Eu1 H6 Ir1 Rb1 [F-43m, no. 216] by r2SCAN+U -> ⟨μ_spin(Eu)⟩ including induced moments 7 μB